{"formula": "orthorhombic Sn₂Sr₃O₇", "sg": "Cmcm", "xc": "mBJ", "calculated band gap [eV]": 3.8}